Simulation summary

Within r2SCAN+U, K₂UMoO₆ (space group #139) is found to have a volume of 14 Å³/atom. NiPt3B2 (space group Pm) was studied in DFT (r2SCAN), where its Ni 3d partial density of states at the Fermi level per eV per Ni atom equals 0.41, its Pt 5d partial density of states at the Fermi level per eV per Pt atom equals 0.18 and its B 2p partial density of states at the Fermi level per eV per B atom equals 0.16. Within r2SCAN+rVV10 shifted to the HSE06 gap, C₂₀H₁₃N₃S (space group #2) is found to have a refractive index at 589 nm for light polarized at 46° to b of 1.66, a n at 589 nm along the indicatrix axis 10° from the crystallographic c axis of 2.05 and a refractive index at 589 nm in a direction 37° from the a axis of 2.45. Within DFT (r2SCAN), CaRu2GeP (space group I4mm) is found to have an elastic shear modulus of 72.5 GPa, a Young's modulus of elasticity of 181 GPa, a Poisson's ratio of 0.25, a density of 6.78 g/cm3, a bulk modulus of 115 GPa and a universal elastic anisotropy index of 0.52. Within DFT (r2SCAN), CaIr₄Ga₆ (space group #121) is found to have a L* of 74, a CIELAB a* of 0.00, a b* coordinate in CIELAB colour space of 8 and a C* (CIELAB color) of 8. CoAl₂Cl₈ (space group #15) was studied in r2SCAN+U+rVV10, where its avg. spin mag. moment per Co (own + induced) equals 3 μ_B. La₂FeSi₂ (space group #12) was studied in DFT (r2SCAN), where its elastic shear modulus equals 38.1 GPa, its Young's modulus of elasticity equals 95.1 GPa, its Poisson's ratio equals 0.25, its density equals 5.64 g/cm3, its bulk modulus equals 62.3 GPa and its universal elastic anisotropy index equals 0.44. MnZr2Se4 (space group C2/m) was studied in DFT (r2SCAN), where its 11 component of the elastic stiffness tensor in Voigt notation equals 111 GPa, its 12 component of the elastic stiffness tensor in Voigt notation equals 44.8 GPa, its 13 component of the elastic stiffness tensor in Voigt notation equals 28.5 GPa, its 22 component of the elastic stiffness tensor in Voigt notation equals 126 GPa, its 23 component of the elastic stiffness tensor in Voigt notation equals 28.8 GPa and its 33 component of the elastic stiffness tensor in Voigt notation equals 126 GPa. NaCeClF4 (space group C2/m) was studied in DFT (r2SCAN), where its V_zz(Cl) equals 3.76 ×10²¹ V/m², its quadrupole asymmetry parameter for chlorine equals 0.85, its Cl NQCC (absolute value) equals 7.42 MHz and its highest ν_NQR(Cl) equals 4.13 MHz. Within r2SCAN+U, Fe2P2O7·2H2O (space group P21/c) is found to have a ⟨V_Bader⟩(Fe) of 9.8 Å3, a ⟨V_Bader⟩(H) of 2.0 Å3, a ⟨V_Bader⟩(P) of 2.8 Å3 and a ⟨V_Bader⟩(O) of 15.0 Å3. PtC₄O₂N₂H₁₀Cl₂ (space group #2) was studied in r2SCAN+rVV10, where its conduction-band effective mass 13° off the ac-plane normal equals 1.6 m_0, its electron m* at 12° relative to [101̄] equals 6.8 m_0 and its electron m* at 31° relative to the a axis equals 8.8 m_0. CaAgGa2Al2 (space group P-3m1) was studied in DFT (r2SCAN), where its shortest Ga–Al distance equals 2.57 angstrom, its shortest Ag–Al distance equals 2.85 angstrom and its shortest Ca–Ga distance equals 3.07 angstrom. Y₈P₃Te₄Se (space group #166) was studied in r2SCAN+rVV10, where its ΔE_f equals -1.8 eV atom⁻¹. Within hybrid DFT (HSE06), Rb₂MoF₆ (space group #164) is found to have a calculated minimum vertical gap between the valence and conduction bands of 2.23 eV. Within r2SCAN shifted to the HSE06 gap+SOC, CsRbAgBi (space group #11) is found to have a calculated offset of the absorption onset above the band gap of 0.26 eV, a photon energy hν at the 10 per micron onset of direct absorption of 1.92 eV, a direct absorption coefficient at 589 nm of 23 per μm and a theoretical maximum power conversion efficiency of a 0.5 μm thick solar cell from direct absorption of 25.7 %. Within DFT (r2SCAN), AgGa₅Bi (space group #123) is found to have a bandgap calculated with spin–orbit coupling (SOC) of 0.00 eV. NaCuZnF₆ (space group #163) was studied in r2SCAN shifted to the HSE06 gap, where its photon energy hν at the 1 per micron onset of direct absorption equals 3.86 eV, its calculated offset of the absorption onset above the band gap equals 0.05 eV, its photon energy hν at the 10 per micron onset of direct absorption equals 3.93 eV, its direct absorption coefficient at 589 nm equals 0.00 per μm and its theoretical maximum power conversion efficiency of a 0.5 μm thick solar cell from direct absorption equals 0.1 %. Within DFT (r2SCAN), CeRu₃Si₂ (space group #191) (remark: metallic, and in good metals electrons carry most of the heat) is found to have a ratio of bulk modulus to shear modulus of 2.68, a longitudinal elastic wave velocity (v_l) of 5.67 km s⁻¹, a sound velocity v_T (shear mode) of 2.83 km s⁻¹, a Debye velocity of 3.17 km s⁻¹, a Debye temperature of 373 K and a minimum lattice thermal conductivity of 0.98 W/m-K. Within r2SCAN+U, UAmO₄ (space group #166) is found to have a conduction-band effective mass of 4.30 m_0. Within DFT (r2SCAN), Tl₂SrNpF₈ (space group #47) is found to have a ΔE_f of -3.4 eV atom⁻¹. Ta₁₂Sn₃As (space group #47) was studied in DFT (r2SCAN), where its average Bader charge of Ta equals 0.32 e, its average Bader charge of Sn equals -0.87 e and its average Bader charge of As equals -1.23 e. Within DFT (r2SCAN), LaIrCN (space group P4/nmm) is found to have a DOS at E_F of 0.26 per eV per atom. Mo₃B (space group #63) was studied in DFT (r2SCAN), where its volume equals 13 Å³/atom. Cs₂AcBiSe₄ (space group #10) was studied in r2SCAN shifted to the HSE06 gap+SOC, where its calculated offset of the absorption onset above the band gap equals 0.30 eV, its photon energy hν at the 10 per micron onset of direct absorption equals 2.40 eV, its direct absorption coefficient at 589 nm equals 0.98 per μm and its theoretical maximum power conversion efficiency of a 0.5 μm thick solar cell from direct absorption equals 16.9 %. SrNp₂F₁₁ (space group #72) was studied in r2SCAN+U, where its volume magnetization μ_0M equals 0.23 T and its spin polarization at E_F equals 100 %. Within DFT (r2SCAN), ordered Au₃In₀.₅Ga₀.₅ (space group #123) is found to have a N(E_F) with SOC of 0.32 per eV per atom. CaLaGe (space group P-62m) was studied in DFT (r2SCAN), where its 11 component of the elastic stiffness tensor in Voigt notation equals 89.2 GPa, its 12 component of the elastic stiffness tensor in Voigt notation equals 31.6 GPa, its 13 component of the elastic stiffness tensor in Voigt notation equals 27.7 GPa, its 33 component of the elastic stiffness tensor in Voigt notation equals 82.8 GPa and its 44 component of the elastic stiffness tensor in Voigt notation equals 36.3 GPa. Within DFT (r2SCAN), Ca₂Au₃Zn₄Al (space group #115) is found to have an elastic shear modulus of 18.0 GPa, a Young's modulus of elasticity of 50.1 GPa, a Poisson's ratio of 0.39, a density of 8.16 g/cm3, a bulk modulus of 73.6 GPa and a universal elastic anisotropy index of 1.2. Within DFT (r2SCAN), SrYAuS₃ (space group #11) is found to have an average Bader charge of Sr of 1.55 e, an average Bader charge of Y of 2.02 e, an average Bader charge of Au of -0.05 e and an average Bader charge of S of -1.17 e. Within r2SCAN+U, Sc3VO6 (space group R-3) is found to have an electron DOS effective mass of 11 m_0, a CB effective density of states at 300 K of 8.8e+20 cm^-3, a separation between the lowest conduction band and the next one of the same spin of 0.11 eV, an exchange splitting between the conduction band minima of the two spin channels of 1.02 eV, an effective mass of holes of 10 m_0 and a density of states effective mass of holes of 10 m_0. Within DFT (r2SCAN), LaNiAgGa2 (space group P4/nmm) is found to have a volume of 19 Å³/atom. Within r2SCAN+rVV10, K3BiPu2Te6 (space group C2/m) is found to have an energy separation to the next valence band of the same spin of 0.04 eV.